Calculations on the (001) face of niobium sulfide (Nb3S5) in No. 1 (outermost layer Nb, subsurface S) with DFT (r2SCAN) yield a work function φ of 4.53 eV.